Simulation summary

Q: What does HSE06+D3(BJ) give for an O vacancy with added H and OH near the interface of amorphous SiO2 on monolayer MoS2 (1.8 Å into the amorphous SiO2 from interface 1) (remark: one site in one model; a lower structure may be missing; not checked against measurements)?
A: The passivation reaction energy (negative if exothermic) exchanging atoms with H2 molecules and O2 molecules (Fermi level at mid-gap of monolayer MoS2) is -5.45 eV and the passivation reaction energy (negative if exothermic) from H2O (Fermi level at mid-gap of monolayer MoS2) is -2.83 eV.

Task: estimate the r2SCAN meta-GGA result for Cl migration by the interstitial mechanism in Ti2AlN (space group P63/mmc) (at the highest saddle for diffusion within the (001) plane, Cl next to 3 Al and 3 Ti and 1 N) (remark: rough, from a coarse k-mesh).
Answer: relaxation volume 14.2 Å³

Q: What does LAK on r²SCAN geometries give for Mo_Zn-doped MgZnO2 (Pmc2_1, 3.12% of Zn sites, 6.6×10^20 cm^-3) (ordered alloy, periodic array of neutral dopants, at the undoped r2SCAN lattice, site symmetry 1, no spin-orbit coupling) (remark: not checked against measurements; another form is close in energy, and other methods may prefer it)?
A: The dopant-induced shift ΔE of the lowest-lying sublevel of the majority-spin valence-band edge is -0.088 eV, the spectral weight w of the lowest-lying sublevel of the majority-spin valence-band edge is 35 %, the shift of the second-lowest majority-spin VBM-derived level upon doping is 0.041 eV and the VBM spectral weight in the second lowest of its split levels (majority spin) is 54 %.

Task: estimate the r²SCAN+rVV10 result for a surface O atom (bonded to H and In, and to Al of the adsorbate; 0.7 Å above the adsorbate-free surface's top heavy atom) beside the adsorbed product of the step O-H* + O-AlCl2* → (O)2AlCl* + HCl (earlier: AlCl3 monomer binds at O-H and loses Cl as HCl) on amorphous InGaZnO4 with 6.9 OH groups/nm² (surface coverage 0.86 nm⁻²) (remark: one small patch, and a learned potential made the glass; the surface is metastable, as it has a lower form; the product may have lower forms).
Answer: length of the O–H bond 0.96 Å, length of the O–In bond 2.25 Å and d(O–Al_ads) 1.76 Å

Q: What does ωB97M-V with measured sublimation enthalpies give for the reaction Ru(PhEt)(chd)(g) + O3(g) → Ru(s) + PhEt(g) + C6H6(g) + O2(g) + H2O(g) (PhEt: ethylbenzene, chd: 1,3-cyclohexadiene) (remark: this method missed its lab check)?
A: The ΔH_rxn(298 K) is -5.73 eV.

Task: estimate the r2SCAN meta-GGA result for a pair made of Cu at an interstitial site and Lu replacing Hf in monoclinic HfO2 (charge-state-specific ground-state geometry) (remark: not checked against measurements).
Answer: relaxation volume in charge state +2 with the Fermi level at the valence band maximum 11.8 Å³, relaxation volume at charge +2, Fermi level at the bottom of the conduction band 13.5 Å³, slope of defect formation energy vs. (001) biaxial tensile strain, charge state +2, Fermi level at VBM -225 meV/% and strain coefficient of the formation energy for uniaxial stress along [100], tension positive, charge state q = +2, E_F = VBM -96 meV/%

Task: estimate the r²SCAN+rVV10 on rev-vdW-DF2 geometries result for an ordered monolayer of the carboxylic acid C19H38O2 (R-COOH → RCOO* + ½ H2, R = octadecyl) on bare θ-TaN(0001), ending in Ta (3.84 molecules per nm², 2 per cell) (remark: this kind of calculation missed its lab check; such changes were mostly too negative; a carboxylate has bent over, and binds through its carbon too; a packing with broken molecules is lower, so the layer may not last).
Answer: change in work function after coating (Δφ) -2.55 eV

Q: What does r²SCAN-D4//ωB97X-D3(BJ) give for gaseous Ni(SiClF2)(tmeda)Cl (tmeda: tetramethylethylenediamine)?
A: The triplet energy relative to the singlet state is 23.5 kJ/mol.

Task: estimate the r²SCAN+rVV10 result for anatase TiO2 with 1 Zn for Ti and 2 interstitial H in 16 formula units (lowest arrangement found, stress-free, space group P1, the ideal anatase cell's axes a ≤ b) (remark: not checked against measurements; includes local shifts around the defects).
Answer: average polar displacement of Ti along a 0.015 Å, average polar displacement of Ti along b 0.004 Å, average c-axis polar displacement of titanium atoms 0.001 Å and ionic polarization calculated from formal charges 1.7 μC/cm2

Q: What does r²SCAN with semicore states give for a Zn atom (bonded to 4 O at 1.93 to 1.99 Å) in non-crystalline In–Ga–Zn oxide with [In]:[Ga]:[Zn] = 2:3:1 (pristine structure from quench run 4) (remark: such values missed their lab check; a learned potential made the glass)?
A: The ⁶⁷Zn NQCC (C_Q) is -14.7 MHz.

Q: What does DD-PBE0 on HSE06 geometries give for interstitial Pt in wurtzite GaN (space group P63mc) (charge +1, spin 1/2, about C1 symmetry, nucleus: Ga with 4 N at 1.92 to 1.98 Å and 1 Pt at 2.65 Å, 2.65 Å from the atom with the most spin) (remark: the sign means little, as η is near 1)?
A: The ⁶⁹Ga quadrupole coupling constant is 17.9 MHz.

Q: What does r2SCAN meta-GGA give for a Zn vacancy in ZnSe (zinc selenide) (overall spin moment 1 μB when the defect charge is +1, 0 μB when it is 0) (remark: the same atoms are lower as another defect; the spin is unsure; one charge would lose its carrier to a band; depends on the cell's size; such energies were too low in their lab check)?
A: The classical (Franck-Condon) emission energy for radiative electron capture at charge +1 is 1.80 eV and the vertical photoionization energy for hole emission from charge state +1 is 0.07 eV.

Task: estimate the PBEsol with a finer k-mesh on r²SCAN+rVV10 geometries result for the Mo/o-HfO2/Mo stack in short circuit ((001)-oriented Pca2_1 film, (110)-oriented metal) (8 cation planes thick, bcc Mo strained to fit the film, abrupt single-domain model, polarization counted from cubic fluorite, with 1/2 O added and 1/2 H added for each outermost cation at its top interface, polarized away from the top interface) (remark: not checked against measurements; includes any change in the interface's reconstruction).
Answer: energy change from the stoichiometric interface relative to O2 and H2 at 0 K, uncorrected -4.44 eV per OH added

Task: estimate the DFT (PBEsol) result for a single Zn adatom on Si(111), with one F on each top Si atom (remark: the same calculation in r2SCAN+rVV10 missed its lab check on barriers; an idealized termination).
Answer: lowest-barrier direction's hop activation energy 0.010 eV

Task: estimate the rev-vdW-DF2//r²SCAN+rVV10 result for the reaction InCH3(g) → InCH3* (adsorption of a growth species) on hydrogen-covered InN(0001) (0.75 ML H coverage, 1.30 nm² surface cell) (remark: not checked against measurements).
Answer: reaction energy for adsorption (negative if exothermic) -1.98 eV

Q: What does r2SCAN meta-GGA give for vacant O site near the boundary between non-crystalline La2O3 and non-crystalline SiO2 (5.9 Å into the amorphous SiO2 from interface 1, total charge +1, reaction: Si-H-Si → Si-Si + H on a nearby anion) (remark: one path at one site in one model; not checked against measurements)?
A: The forward activation energy is 2.38 eV.

Task: estimate the harmonic transition-state theory on RPBE//rev-vdW-DF2 result for N(CH3)2 ligand loss from adsorbed Al(N(CH3)2)3, Al(N(CH3)2)3* → Al(N(CH3)2)2* + N(CH3)2*, on the Al-terminated Ni2Al3(10-11) surface.
Answer: log10 of the rate constant of the forward reaction in s⁻¹ at 200 °C 3.9, log10 of the rate constant of the forward reaction in s⁻¹ at 300 °C 5.5, log10 of the rate constant of the forward reaction in s⁻¹ at 400 °C 6.7, log10 of the site-normalized backward rate constant in s⁻¹ at unit coverages, 300 °C 4.8 and log10 of the reaction probability per gas-surface collision at 300 °C -0.6

Task: estimate the r²SCAN ΔSCF on r²SCAN+rVV10 geometries result for a C atom (in C2H5Al; bonded to 2 H and Al) of the adsorbed product of the step O-AlMe2* + O → O-AlMe(CH2)* + OH (earlier: AlMe3 monomer binds at O-H and loses Me as CH4) on hydroxylated alpha-phase Al2O3 (0001) with 15.3 × 10¹⁴ bridging OH groups per cm² (surface coverage 0.73 nm⁻²) (remark: its lab check passed, but had no case like this; the product may have lower forms; less sure, as electrons probably drifted into a level that the hole pulls down; about the mean of a spin-split line).
Answer: E_B(C 1s) (adsorbate-free surface E_vac = 0, calibrated to one experimental line) 288.00 eV

Task: estimate the HSE06 hybrid DFT result for Ni on Hf's site in HfSiO4 (space group I41/amd) (in its lowest form at each charge) (remark: not checked against measurements).
Answer: relaxation volume ΔV_rel of the 0 charge state 2.3 Å³

Q: What does r²SCAN with semicore states give for an O atom (bonded to 3 Ga at 1.84 to 1.91 Å) in a-InGaO (In:Ga = 1:5) (pristine structure from quench run 4) (remark: such values missed their lab check; a learned potential made the glass)?
A: The ¹⁷O quadrupole coupling C_Q (eQV_zz/h) is 5.94 MHz.

Q: What does r2SCAN meta-GGA give for an H atom (neighbours Ga at 1.64 Å (which has 3 O), In at 1.98 Å (5 O); nearest O at 2.52 and 2.55 Å) at interstitial H (charge -1; as H on metal; nearest metals Ga at 1.6 Å, In at 2.0 Å, In at 3.1 Å, In at 3.3 Å and In at 3.4 Å) in amorphous In-Ga-Zn oxide (In:Ga:Zn = 4:1:1) (remark: such values missed their lab check, which had only other elements; a learned potential made the glass; usually not the lowest form at this charge; includes a lasting rearrangement of the glass)?
A: The ²H quadrupolar coupling constant (C_Q) is 0.077 MHz and the EFG asymmetry parameter η is 0.12.

Q: What does RPBE ΔSCF on r²SCAN+rVV10 geometries give for a C atom (in CH3; bonded to 3 H, and to 3 W of the surface) of reacted Pt(MeCp)Me3 (split into C8H13Pt (on W) and CH3 (on W)) on bare W(110) (coverage 0.88 per nm²) (remark: not checked against measurements; other products may be lower)?
A: The C 1s BE shift (adsorbate-free surface WF added, ref. C bonded to 3 H and Pt in MeCpPtMe3 gas) is -0.38 eV.

Q: What does r2SCAN meta-GGA give for the 15 O atoms (those within 4 Å of the defect) at an O vacancy holding one H (charge +1; as H on metal; the missing O was bonded to 1 Ga and 3 Zn; nearest metals Zn at 1.6 Å, Ga at 2.3 Å, Zn at 2.5 Å, Ga at 3.0 Å and Zn at 3.2 Å) in non-crystalline In–Ga–Zn oxide with [In]:[Ga]:[Zn] = 1:3:6 (remark: not checked against measurements; a learned potential made the glass; without the cell's charged background, about 0.2 eV higher per unit of positive charge)?
A: The mean initial-state ΔE_B(O 1s) relative to the same atoms with no defect is 0.03 eV.

Q: What does r2SCAN meta-GGA give for an O vacancy near the interface of SiO2 on the ±c polar faces of 4H-SiC (0.4 Å into the amorphous SiO2 from interface 2, the C face, (000-1), of 4H-SiC against SiO2, total charge 0, reaction: Si-C + NH3 → Si-NH2 + H-C) (remark: one path at one site in one model; the top is that of another move than the named bonds'; a higher saddle may be missing; an end point may not be fully relaxed; only H's modes are counted, with one too many at the saddle; not checked against measurements)?
A: The ΔZPE of the forward barrier for H is 0.001 eV, the ΔE_ZPE‡ (forward, D) is 0.000 eV, the change in reverse barrier height due to zero-point energy, H case is 0.031 eV, the zero-point shift of the backward barrier, ²H is 0.022 eV, the zero-point vibrational energy (ZPVE) correction to the energy of reaction, with H is -0.031 eV and the reaction-energy shift from zero-point motion for ²H is -0.022 eV.

Q: What does r²SCAN-D4/SMD//B3LYP-D4 give for the wet-etch step in which HBr in water breaks the Al-P bond of the AlP cluster model Al(OH)2(H2O)-PH2 (3 extra explicit H2O, [preassociated etchant] = 1 M, via initial coordination of the entering group to the metal) (remark: this method missed its lab check; in ωB97M-V/SMD it lies below a neighboring minimum, so is no barrier from that side; includes the metal's uptake of water; the metal may hold too few waters)?
A: The relative Gibbs energy of TS3 (Al-P scission, 25 °C, separated reactants = 0) is -56.6 kJ/mol.

Q: What does HSE06 hybrid DFT give for a pair made of a C interstitial and Mg replacing Si in 4H-SiC (charge-state-specific ground-state geometry) (remark: not checked against measurements)?
A: The variation in defect formation energy with Fermi level at the top of the valence band, charge state -1, isotropic volume change of -1.5% is 387 meV, the variation in defect formation energy with Fermi level at the top of the valence band, charge state -1, isotropic volume change of +1.5% is -381 meV, the formation enthalpy change of the defect in charge state -1 with -2% equibiaxial strain in the (001) plane, Fermi energy at the valence-band edge is 949 meV, the formation enthalpy change of the defect in charge state -1 with +2% equibiaxial strain in the (001) plane, Fermi energy at the valence-band edge is -1146 meV, the change in defect formation energy at -1% strain under uniaxial stress along [100] for charge state -1, most favorable orientation, Fermi level at the VBM is 63 meV and the change in defect formation energy at +1% strain under uniaxial stress along [100] for charge state -1, most favorable orientation, Fermi level at the VBM is -384 meV.

Task: estimate the rev-vdW-DF2 result for outward diffusion of C at the Al-terminated Al3Ta(110) surface (1.4 C atoms/nm², from its most stable site up to 2.15 Å deep to that on the surface) (remark: not checked against measurements).
Answer: overall barrier height excluding zero-point energy 1.78 eV and zero-point energy correction to the barrier -0.04 eV

Q: What does r2SCAN meta-GGA give for an In atom (bonded to 5 O; 3.20 Å from the defect) at an O vacancy holding two H (charge 0; as two H on metals; the missing O was bonded to 1 Ga and 2 Zn; nearest metals Ga at 1.9 Å, Zn at 1.9 Å, Zn at 2.1 Å, Zn at 3.1 Å and Ga at 3.3 Å) in non-crystalline In–Ga–Zn oxide with [In]:[Ga]:[Zn] = 1:1:2 (remark: not checked against measurements; a learned potential made the glass; with the core hole its sign may differ)?
A: The In 1s binding energy shift without final-state effects, relative to the In average in the defect-free film is 0.10 eV and the In 1s binding energy shift without final-state effects, relative to the same atom in the absence of the defect is 0.00 eV.

Task: estimate the LAK on r²SCAN geometries result for Se-substituted AlP (F-43m, 3.12% Se occupancy on the P site, 7.6×10²⁰ cm⁻³) (neutral dopants arranged periodically, fixed undoped r2SCAN cell, without spin-orbit interaction) (remark: the same calculation in HSE06 missed its lab check).
Answer: theoretical doped-minus-undoped band gap difference using the host-like band edges 0.014 eV

Q: What does HSE06-D3(BJ)//r²SCAN+rVV10 give for the ligand transfer F* + CH3COOH → CH3COO* + HF, which hands CH3COO to a top Li atom (originally bonded to 5 F) on LiF(100) (1.18 nm² cell) (remark: not checked against measurements; the ligand ends on another atom)?
A: The energy change of reaction, separated reactants to products after desorption is 0.44 eV.

Q: What does LAK on r²SCAN geometries give for InAlP2(P-4m2):Ge_P 6.25%, 1.4×10²¹ cm⁻³ (chemically ordered alloy, periodic neutral impurities, r2SCAN lattice of the undoped host, spin-orbit coupling neglected) (remark: not checked against measurements; its carriers are neither clearly free nor bound)?
A: The ΔE_CBM (doped minus undoped, host cores aligned) is 0.041 eV, the spectral weight P_Km(k) of the conduction band edge state is 99 %, the percentage contribution of germanium to the conduction band minimum (CBM) is 1.5 % and the CB edge exchange splitting (minority spin minus majority spin) is 0.023 eV.

Task: estimate the r2SCAN meta-GGA result for a Ga atom (bonded to 4 O; 3.93 Å from the defect) at an O vacancy holding two H (charge 0; as two H on metals; the missing O was bonded to 3 Ga and 1 Zn; nearest metals Ga at 1.7 Å, Ga at 2.0 Å, Ga at 2.4 Å, Zn at 2.7 Å and Ga at 3.5 Å) in non-crystalline In–Ga–Zn oxide with [In]:[Ga]:[Zn] = 1:4:1 (remark: such values missed their lab check; a learned potential made the glass).
Answer: ⁷¹Ga C_Q -13.9 MHz and EFG asymmetry parameter η 0.55